Task: estimate the r²SCAN+rVV10 result for ThTl4Po4 (C2/m).
Answer: average Bader volume of Th 25.7 Å3, average Bader volume of Tl 34.7 Å3 and average Bader volume of Po 44.3 Å3